{"formula": "Ce₆NbO₁₂", "sg": "R3̄, No. 148", "xc": "r²SCAN+U", "Ce 5d projected DOS at the Fermi level (states/eV per Ce atom)": 0.014, "Ce 4f projected DOS at the Fermi level (states/eV per Ce atom)": 2.91, "Nb 4d projected DOS at the Fermi level (states/eV per Nb atom)": 0.041, "O 2p projected DOS at the Fermi level (states/eV per O atom)": 0.018}